When amorphous P$_{0.7}$Ga$_{0.3}$O$_{1.89}$N$_{0.21}$/4H-SiC is calculated with DFT (r2SCAN) (remark: a learned potential made the glass), the insulator density is 2.537 g/cm³ and the insulator's optical permittivity is 2.232.
When a tetragonal MoO$_2$(001)/rock-salt KI(100) stack is calculated with r²SCAN+rVV10 with HSE06 band edges (remark: this method failed a lab check: a barrier's change between two metals on one substrate), the electron barrier is 2.26 eV and the hole barrier is 2.46 eV.
When a hexagonal GaS(0001)/rhombohedral MoS$_2$(0001) stack is calculated with r²SCAN+rVV10, the work of separation is 0.25 J/m², the shortest distance across is 3.47 Å and the interface dipole is -0.07 eV.
When Lu on top of CdSe(0001) is calculated with DFT (r2SCAN), the interface energy is -2.78 J/m².
When h-BN monolayer in contact with Fe(110) is calculated with r²SCAN+rVV10 with HSE06 band edges, the electron barrier is 2.219 eV and the hole barrier is 3.402 eV.
We ran r²SCAN+rVV10 on Pm-3m ThTe(100) on I4/mcm RbN3(001) (remark: this method failed a lab check: work of separation) and found that its work of separation is 2.36 J/m².
We ran DFT (r2SCAN) on PtSi(001)/Si(001) junction with Zr replacing Pt at the interface (impurity sheet density 0.84×10¹⁴ cm⁻²) (remark: an idealized interface; this method failed its lab check) and found that its energy relative to the main interface site (as an interstitial, in the interior of Si) is 4.16 eV, its energy relative to the main interface site (in place of Pt, in the interface) is 0.85 eV, its energy relative to the main interface site (in place of Pt, in the third atomic layer of PtSi) is 0.30 eV, its energy relative to the main interface site (in place of Pt, in the fourth atomic layer of PtSi) is 0.00 eV and its energy relative to the main interface site (in place of Pt, in the interior of PtSi) is 1.61 eV.
When the crystalline TaW/amorphous Al$_2$O$_3$ interface, interfacial oxygen 7 nm⁻² is calculated with DFT (r2SCAN) (remark: a learned potential made the glass), the work function of the parted electrode is 5.039 eV and the unrelaxed work of separation is 1.601 J/m².
When a tetragonal VNi$_3$(001)/tetragonal Ba$_4$Sb$_2$O(001) stack is calculated with r²SCAN+rVV10 (remark: this method failed a lab check: work of separation), the work of separation is 1.77 J/m².
When the amorphous SiO$_2$/largely crystalline HfO$_2$ stack with an Al–Gd oxide layer, 75% Al and 25% Gd is calculated with DFT (r2SCAN) (remark: a learned potential made the glass), the threshold shift is -0.094 V, the added thickness is 2.141 Å and the energy per cation from its crystalline oxide is 0.272 eV.
When Y on top of AlN(10-10) is calculated with r²SCAN with HSE06 band edges (remark: this method failed its lab check), the electron barrier is 2.05 eV and the hole barrier is 3.56 eV.
When the Hg$_{0.3125}$Mg$_{0.6875}$Te/Hg$_{0.625}$Cd$_{0.375}$Se$_{0.25}$Te$_{0.75}$ interface, strained to MgTe (001) is calculated with HSE06 + spin-orbit coupling, the electron barrier from the first layer into the second is -1.017 eV, the hole barrier from the first layer into the second is -0.460 eV, the calculated first layer's gap is 1.613 eV and the calculated second layer's gap is 0.135 eV.